Simulation summary

Hg6Zn3TeS5Se3 [P1, No. 1], closely spaced dopants; GGA-PBEsol (remark: doubtful: the reference from which the result counts may be unsound); interaction energy of the pair (negative for attraction): -0.128 eV
zirconium nickel silicide Zr6NiSi5 [Amm2, No. 38], middle one of the dopant pairs; HSE06 hybrid DFT (remark: doubtful: it includes the strain energy of another functional's geometry); interaction energy of the pair (negative for attraction): 0.616 eV
intermetallic Zr2Rh25 [I4/mmm, No. 139], middle one of the dopant pairs; r2SCAN meta-GGA (remark: doubtful); interaction energy of the pair (negative for attraction): 0.020 eV
intermetallic Zr4IrPt7Ag4 [C2/m, No. 12], closely spaced dopants; r2SCAN meta-GGA (remark: doubtful); interaction energy of the pair (negative for attraction): -0.004 eV
YFe4P10Se2 [P1, No. 1], distant pair; DFT-LDA (remark: doubtful: it includes the strain energy of another functional's geometry); interaction energy of the pair (negative for attraction): 0.844 eV
intermetallic IrPt11Ag4 [P4/mmm, No. 123], middle one of the dopant pairs; PET-OMat-S (machine-learned potential); interaction energy of the pair (negative for attraction): 0.045 eV
Ca7Mg2SN5 [P1, No. 1], closely spaced dopants; PBEsol+D3(BJ) (remark: doubtful: it includes the strain energy of another functional's geometry); interaction energy of the pair (negative for attraction): 0.343 eV
YSc6Se7S [Pmm2, No. 25], distant pair; HISS (remark: doubtful: it includes the strain energy of another functional's geometry); interaction energy of the pair (negative for attraction): 0.391 eV
Ge7SbSSe6Te [P1, No. 1], closely spaced dopants; optB88-vdW (remark: doubtful: it includes the strain energy of another functional's geometry); interaction energy of the pair (negative for attraction): -0.320 eV
In3Si3PTe8 [P1, No. 1], closely spaced dopants; PBEsol+D3(BJ) (remark: doubtful: it includes the strain energy of another functional's geometry); interaction energy of the pair (negative for attraction): 0.055 eV
Ga4Al4ON7 [Cm, No. 8], distant pair; r2SCAN meta-GGA (remark: doubtful); interaction energy of the pair (negative for attraction): 0.233 eV
cesium lithium nickel sulfide Cs4LiNi5S8 [Cm, No. 8], distant pair; GGA-PBEsol; interaction energy of the pair (negative for attraction): -0.031 eV
CuPd7Ag10 [P1], far pair; optB88-vdW (remark: doubtful: it includes the strain energy of another functional's geometry); interaction energy of the pair (negative for attraction): 0.089 eV
Li2Ni13Au5 [I-4], far pair; PET-OMat-S (machine-learned potential); interaction energy of the pair (negative for attraction): 0.096 eV
Mg2Hg3Zn2SbTe6 [P1], close pair; GGA-PBEsol (remark: doubtful: the cells may differ in a second way, such as a distortion that only some of them made, so their differences needn't come from the stated change); interaction energy of the pair (negative for attraction): -0.275 eV
zinc cadmium selenide Zn8CdSe9 [Cm, No. 8], closely spaced dopants; r2SCAN+rVV10; interaction energy of the pair (negative for attraction): 0.081 eV
Ag4In2B2PSe7 [P1, No. 1], distant pair; GGA-PBEsol; interaction energy of the pair (negative for attraction): -0.018 eV
intermetallic Sc4ZnPt7 [C2, No. 5], distant pair; HSE06 hybrid DFT (remark: doubtful: it includes the strain energy of another functional's geometry); interaction energy of the pair (negative for attraction): 0.330 eV
lithium lead niobium oxide Li5PbNb2O8 [P2, No. 3], middle one of the dopant pairs; SevenNet-0 (machine-learned potential) (remark: doubtful: the cell, or its vacuum, may be too small for this result); interaction energy of the pair (negative for attraction): 0.212 eV
intermetallic AgAu5Zn3Ga6 [P31m, No. 157], middle one of the dopant pairs; PET-OMat-S (machine-learned potential) (remark: doubtful: the cell, or its vacuum, may be too small for this result); interaction energy of the pair (negative for attraction): -0.049 eV
Y7RuO12 [P-1], far pair; CHGNet 0.3.0 (machine-learned potential) (remark: doubtful: the cells may differ in a second way, such as a distortion that only some of them made, so their differences needn't come from the stated change); interaction energy of the pair (negative for attraction): 0.124 eV
CdGa6N2P5 [Imm2, No. 44], closely spaced dopants; optPBE-vdW (remark: doubtful: it includes the strain energy of another functional's geometry); interaction energy of the pair (negative for attraction): -0.541 eV
intermetallic Fe8Co2Ni5Pt [Fmm2, No. 42], closely spaced dopants; MACE-MPA-0 (machine-learned potential); interaction energy of the pair (negative for attraction): 0.040 eV
intermetallic TaTi7Ru6Cu2 [C2/m, No. 12], distant pair; HSE06 hybrid DFT (remark: doubtful: it includes the strain energy of another functional's geometry); interaction energy of the pair (negative for attraction): 0.169 eV